Calculated properties

With HSE06, we obtain for the (0001) facet of YOCl (yttrium oxychloride) (R-3m, No. 166) (top layer Cl, then Y, from the bulk band edges) an E_vac − E_CBM of 3.07 eV. Calculations on the ordered Mg0.75Hg0.25Se (110) surface (P-43m, No. 215) (top layer MgHgSe2, then Mg2Se2, from the bulk band edges) with r2SCAN+rVV10 yield an E_vac − E_CBM of 4.65 eV. Calculations on the rock-salt scandium nitride (100) surface (top layer ScN, then ScN, from the bulk band edges) with r2SCAN yield an E_vac − E_CBM of 3.44 eV. With r2SCAN, we obtain for the B3 magnesium sulfide (100) surface (top layer a half layer of Mg, then S, from the bulk band edges) an E_vac − E_CBM of 1.62 eV. With r2SCAN+rVV10, we obtain for the AgInGa4Te8 (100) surface (C2, No. 5) (top layer Te (out of GaTe2), then GaTe (out of GaTe2) and Te, from the bulk band edges) an E_vac − E_CBM of 4.72 eV. With HSE06, we obtain for the Ca4PdO6 (10-11) surface (R-3c, No. 167) (top layer Ca, then O, from the bulk band edges) an E_vac − E_CBM of 1.98 eV. Calculations on the Zn2ScSbO6 (11-20) surface (R3, No. 146) (top layer O, then O and O, from the bulk band edges) with r2SCAN yield an E_vac − E_CBM of 4.15 eV. With r2SCAN, we obtain for the (010) surface of PbAl2O4 (Ama2) (ending in Pb over 2 O, from the bulk band edges) an E_vac − E_CBM of 1.72 eV. Calculations on the ZnIn2SnAs4 (110) surface (I-42m, No. 121) (top layer ZnSnAs2, then As, from the bulk band edges) with r2SCAN+rVV10 yield an E_vac − E_CBM of 4.92 eV. Calculations on the NaTb(SO4)2·H2O (11-20) surface (P3121, No. 152) (top layer 2 O, then 2 O and 2 O, from the bulk band edges) with HSE06 (remark: 4f levels left out) yield an E_vac − E_CBM of 1.04 eV. With HSE06, we obtain for the ordered Mg0.25Zn0.75S (102) surface (I-42m, No. 121) (top layer MgZn3S4, then MgZn3S4, from the bulk band edges) an E_vac − E_CBM of 3.28 eV. Calculations on the ordered Mg0.75Zn0.25O (010) surface (Pmmm, No. 47) (top layer Mg2O2, then MgZnO2, from the bulk band edges) with r2SCAN yield an E_vac − E_CBM of 1.01 eV.